Computed values

Within r²SCAN, Sc4Ir2PdZn (R-3m) is found to have an average atomic basin volume of scandium from Bader analysis of 10.3 Å3, an average atomic basin volume of iridium from Bader analysis of 28.2 Å3, an average atomic basin volume of palladium from Bader analysis of 22.0 Å3 and an average atomic basin volume of zinc from Bader analysis of 18.1 Å3. Sc4BiPTe2 (P2/m) was studied in r²SCAN, where its average atomic basin volume of scandium from Bader analysis equals 12.1 Å3, its average atomic basin volume of bismuth from Bader analysis equals 38.0 Å3, its average atomic basin volume of phosphorus from Bader analysis equals 30.7 Å3 and its average atomic basin volume of tellurium from Bader analysis equals 38.3 Å3. Pd2AgGe4 (R-3m) was studied in r²SCAN, where its average atomic basin volume of palladium from Bader analysis equals 18.2 Å3, its average atomic basin volume of silver from Bader analysis equals 19.7 Å3 and its average atomic basin volume of germanium from Bader analysis equals 18.0 Å3. Ba2Nd2Fe4O11 (Cmmm) was studied in r²SCAN+U, where its average atomic basin volume of barium from Bader analysis equals 21.4 Å3, its average atomic basin volume of neodymium from Bader analysis equals 15.8 Å3, its average atomic basin volume of iron from Bader analysis equals 8.0 Å3 and its average atomic basin volume of oxygen from Bader analysis equals 12.5 Å3. Na2NiGaF7 (Imma) was studied in r²SCAN+U, where its average atomic basin volume of sodium from Bader analysis equals 8.9 Å3, its average atomic basin volume of nickel from Bader analysis equals 8.6 Å3, its average atomic basin volume of gallium from Bader analysis equals 6.5 Å3 and its average atomic basin volume of fluorine from Bader analysis equals 14.5 Å3. TiCu3Zn (Cmcm) was studied in r²SCAN, where its average atomic basin volume of titanium from Bader analysis equals 10.1 Å3, its average atomic basin volume of copper from Bader analysis equals 13.6 Å3 and its average atomic basin volume of zinc from Bader analysis equals 12.9 Å3. Within r²SCAN, FeCoGa2 (I4/mmm) is found to have an average atomic basin volume of iron from Bader analysis of 11.8 Å3, an average atomic basin volume of cobalt from Bader analysis of 12.4 Å3 and an average atomic basin volume of gallium from Bader analysis of 12.3 Å3. Within r²SCAN+rVV10, Cs5H3I2 (C2/m) is found to have an average atomic basin volume of cesium from Bader analysis of 42.4 Å3, an average atomic basin volume of hydrogen from Bader analysis of 22.1 Å3 and an average atomic basin volume of iodine from Bader analysis of 61.3 Å3. K2Ga2As3 (P2_1/c) was studied in r²SCAN+rVV10, where its average atomic basin volume of potassium from Bader analysis equals 22.0 Å3, its average atomic basin volume of gallium from Bader analysis equals 16.6 Å3 and its average atomic basin volume of arsenic from Bader analysis equals 34.0 Å3. Y2Pd3PtAl4 (P-4m2) was studied in r²SCAN, where its average atomic basin volume of yttrium from Bader analysis equals 16.0 Å3, its average atomic basin volume of palladium from Bader analysis equals 29.4 Å3, its average atomic basin volume of platinum from Bader analysis equals 28.9 Å3 and its average atomic basin volume of aluminum from Bader analysis equals 8.6 Å3. Ba2Co5P4 (C2/m) was studied in r²SCAN, where its average atomic basin volume of barium from Bader analysis equals 25.1 Å3, its average atomic basin volume of cobalt from Bader analysis equals 11.5 Å3 and its average atomic basin volume of phosphorus from Bader analysis equals 18.8 Å3. Within r²SCAN, Ra2LuSbO6 (Fm-3m) is found to have an average atomic basin volume of radium from Bader analysis of 24.7 Å3, an average atomic basin volume of lutetium from Bader analysis of 11.6 Å3, an average atomic basin volume of antimony from Bader analysis of 8.9 Å3 and an average atomic basin volume of oxygen from Bader analysis of 13.5 Å3. TaRuAs (F-43m) was studied in r²SCAN, where its average atomic basin volume of tantalum from Bader analysis equals 14.8 Å3, its average atomic basin volume of ruthenium from Bader analysis equals 18.2 Å3 and its average atomic basin volume of arsenic from Bader analysis equals 19.2 Å3. Within r²SCAN, TmMn12 (I-4m2) is found to have an average atomic basin volume of thulium from Bader analysis of 16.4 Å3 and an average atomic basin volume of manganese from Bader analysis of 15.7 Å3. Within r²SCAN+U, Ba2La3Cr3Ti2O15 (Cmmm) is found to have an average atomic basin volume of barium from Bader analysis of 20.1 Å3, an average atomic basin volume of lanthanum from Bader analysis of 17.7 Å3, an average atomic basin volume of chromium from Bader analysis of 7.2 Å3, an average atomic basin volume of titanium from Bader analysis of 6.7 Å3 and an average atomic basin volume of oxygen from Bader analysis of 11.6 Å3. Within r²SCAN, CaPdAu (Imma) is found to have an average atomic basin volume of calcium from Bader analysis of 14.0 Å3, an average atomic basin volume of palladium from Bader analysis of 21.6 Å3 and an average atomic basin volume of gold from Bader analysis of 24.1 Å3. Within r²SCAN+rVV10, Hg7InS6Cl5 (P-1) is found to have an average atomic basin volume of mercury from Bader analysis of 24.0 Å3, an average atomic basin volume of indium from Bader analysis of 14.3 Å3, an average atomic basin volume of sulfur from Bader analysis of 25.1 Å3 and an average atomic basin volume of chlorine from Bader analysis of 28.8 Å3. Within r²SCAN, Mn4CoNi3Ge4 (Pm) is found to have an average atomic basin volume of manganese from Bader analysis of 11.5 Å3, an average atomic basin volume of cobalt from Bader analysis of 12.5 Å3, an average atomic basin volume of nickel from Bader analysis of 12.6 Å3 and an average atomic basin volume of germanium from Bader analysis of 15.8 Å3. Within r²SCAN+rVV10, Ba2AsSe5 (Cm) is found to have an average atomic basin volume of barium from Bader analysis of 27.5 Å3, an average atomic basin volume of arsenic from Bader analysis of 21.3 Å3 and an average atomic basin volume of selenium from Bader analysis of 32.4 Å3. Within r²SCAN+rVV10, RbAgMgS2 (Cmme) is found to have an average atomic basin volume of rubidium from Bader analysis of 28.6 Å3, an average atomic basin volume of silver from Bader analysis of 23.5 Å3, an average atomic basin volume of magnesium from Bader analysis of 6.0 Å3 and an average atomic basin volume of sulfur from Bader analysis of 34.2 Å3. CaMgSiO4 (calcium magnesium orthosilicate) (Pnma) was studied in r²SCAN, where its average atomic basin volume of calcium from Bader analysis equals 11.7 Å3, its average atomic basin volume of magnesium from Bader analysis equals 4.9 Å3, its average atomic basin volume of silicon from Bader analysis equals 2.7 Å3 and its average atomic basin volume of oxygen from Bader analysis equals 15.0 Å3. Within r²SCAN, Ba2YReO6 (Fm-3m) is found to have an average atomic basin volume of barium from Bader analysis of 22.7 Å3, an average atomic basin volume of yttrium from Bader analysis of 11.8 Å3, an average atomic basin volume of rhenium from Bader analysis of 10.0 Å3 and an average atomic basin volume of oxygen from Bader analysis of 13.4 Å3. Pt3Bi2Te2 (C2/m) was studied in r²SCAN, where its average atomic basin volume of platinum from Bader analysis equals 22.1 Å3, its average atomic basin volume of bismuth from Bader analysis equals 24.8 Å3 and its average atomic basin volume of tellurium from Bader analysis equals 27.0 Å3. Within r²SCAN+rVV10, Ba3ZrAs3 (Cmce) is found to have an average atomic basin volume of barium from Bader analysis of 30.7 Å3, an average atomic basin volume of zirconium from Bader analysis of 17.3 Å3 and an average atomic basin volume of arsenic from Bader analysis of 43.4 Å3. NiRh3 (I4/mmm) was studied in r²SCAN, where its average atomic basin volume of nickel from Bader analysis equals 10.3 Å3 and its average atomic basin volume of rhodium from Bader analysis equals 14.0 Å3. Within r²SCAN, CaIr4In2Sn4 (I-42m) is found to have an average atomic basin volume of calcium from Bader analysis of 14.7 Å3, an average atomic basin volume of iridium from Bader analysis of 23.5 Å3, an average atomic basin volume of indium from Bader analysis of 19.8 Å3 and an average atomic basin volume of tin from Bader analysis of 22.0 Å3. Within r²SCAN, Sc5CoCu4 (P4/mmm) is found to have an average atomic basin volume of scandium from Bader analysis of 11.4 Å3, an average atomic basin volume of cobalt from Bader analysis of 21.4 Å3 and an average atomic basin volume of copper from Bader analysis of 22.1 Å3. Within r²SCAN, TaMo5 (C2/m) is found to have an average atomic basin volume of tantalum from Bader analysis of 15.1 Å3 and an average atomic basin volume of molybdenum from Bader analysis of 16.2 Å3. CaFeInO4 (Cmcm) was studied in r²SCAN+U, where its average atomic basin volume of calcium from Bader analysis equals 11.6 Å3, its average atomic basin volume of iron from Bader analysis equals 9.7 Å3, its average atomic basin volume of indium from Bader analysis equals 14.8 Å3 and its average atomic basin volume of oxygen from Bader analysis equals 15.5 Å3. Sc2V3Si4 (P41212) was studied in r²SCAN, where its average atomic basin volume of scandium from Bader analysis equals 10.6 Å3, its average atomic basin volume of vanadium from Bader analysis equals 11.3 Å3 and its average atomic basin volume of silicon from Bader analysis equals 19.6 Å3. Ti4V2Al3C3 (C2/c) was studied in r²SCAN, where its average atomic basin volume of titanium from Bader analysis equals 9.8 Å3, its average atomic basin volume of vanadium from Bader analysis equals 10.5 Å3, its average atomic basin volume of aluminum from Bader analysis equals 20.2 Å3 and its average atomic basin volume of carbon from Bader analysis equals 12.0 Å3. Within r²SCAN+rVV10, NH4NO3 (P-421m) is found to have an average atomic basin volume of nitrogen from Bader analysis of 9.8 Å3, an average atomic basin volume of hydrogen from Bader analysis of 2.5 Å3 and an average atomic basin volume of oxygen from Bader analysis of 14.5 Å3.